We ran LDA on the (11-20) face of silver indium diselenide in P3m1 (4.3 Å film) and found that its IP is 5.9 eV.
We ran r²SCAN on HgGa4As4S in R3m and found that its atomic volume is 23 Å³/atom.
When Co2CuPt2 in Imm2 is calculated with PBEsol, the DOS within ~0.2 eV of E_F is 1.038 states/eV per atom, the spin polarisation in the vicinity of the Fermi level is -60.24 %, the G_H is 71.80 GPa, the Hill-averaged Young's modulus is 195.6 GPa, the maximum site-projected spin moment is 1.810 μB and the Poisson's ratio ν_H in the Hill approximation is 0.362.
When a freestanding sheet of CaI3Tl in P2_1/m (1 layer) is calculated with r2SCAN+rVV10, the IP is 6.2 eV.
We ran MACE-MPA-0 (machine-learned potential) on Mo6Ti in Fmmm and found that its bulk modulus B_0 is 264 GPa.
When the (10-10) surface of LaPdIn in P-62m (13.1 Å film) is calculated with r²SCAN, the work function φ is 2.7 eV.
We ran r2SCANh on Nb at the Si position in beta-trisilicon tetranitride (4.17% Nb) (remark: doubtful: differences from other cells or methods may come from unequal k-meshes, smearings or other settings) and found that its maximum site-projected spin moment is 0.469 μB.
We ran PBEsol on the (100) face of lanthanum titanium trioxide in C2/m (13.1 Å film) and found that its work function φ is 1.9 eV.